* low-density a-InGaZnO4 model with ρ = 5.24 g·cm⁻³, Zn atom (with a share of the trapped electrons; neighbours O at 1.95, 2.01 and 2.05 Å; nearest metal In at 2.64 Å; 5.38 Å from the defect) at interstitial H (charge -1; as a hydroxyl; nearest metals Ga at 2.5 Å, In at 2.8 Å, Zn at 3.1 Å, Ga at 3.2 Å and Zn at 5.4 Å): r2SCAN ΔSCF (remark: not checked against measurements; a learned potential made the glass; it may ionize in a larger cell; metals trap two of the electrons, and in HSE06 such forms are almost never as stable as charge +1; includes a lasting rearrangement of the glass; without the cell's charged background, about 0.2 eV higher per unit of positive charge) Zn 2p core-level binding energy shift relative to the Zn average in the defect-free film -0.19 eV
* acetic acid adsorbed on Si0.5Ge0.5(100)-(2×1), with one Cl on each dimer atom, undissociated, 0.82 molecules/nm²: r2SCAN+rVV10 (remark: one random arrangement of the alloy) net QTAIM charge of the adsorbate -0.01 e, E_vac(after adsorption) − E_vac(before adsorption) -0.52 eV
* YF3 (010), reaction Y* + F* + HI(g) → YI* + HF(g) at a top Y atom (originally bonded to 8 F), surface unit cell of 1.66 nm²: ωB97M-V//r2SCAN+rVV10 (remark: not checked against measurements) reaction energy ΔE for taking up the ligand 0.11 eV
* Ag_Ni in δ-Ni2Si(100) (Ni-terminated, 0.7 Å below the surface), cell edges b₀ < a₀ < c₀, Ag sits off the site in the optimized structure: r2SCAN+rVV10 on rescaled rev-vdW-DF2 geometries (remark: the same calculation in rev-vdW-DF2 missed its lab check on pure metals) segregation energy ΔE_seg referenced to a like site 3.8 Å beneath the surface (negative values favour this site) -1.34 eV